| formula | symmetry | case | functional | remark | result |
|---|---|---|---|---|---|
| InAlAs2 | P3m1 | - | r²SCAN | - | hole mass (harmonic mean over directions) 0.193 m_e |
| CaCuInS3 | Cmcm, no. 63 | - | GGA-PBEsol | doubtful | hole mass (harmonic mean over directions) 2.255 m_e |
| O2Sc | C2/m, no. 12 | +1.2% biaxial strain parallel to (001) | r²SCAN+D3(BJ) | - | hole mass (harmonic mean over directions) 1.710 m_e; energy relative to the unstrained cell 2.906 meV/atom; mean in-plane stress, positive in tension 3.632 GPa |
| BaK2O7Ta2 | I4/mmm, no. 139 | with the lattice vectors of K2SrTa2O7 | LDA | - | hole mass (harmonic mean over directions) 1.474 m_e |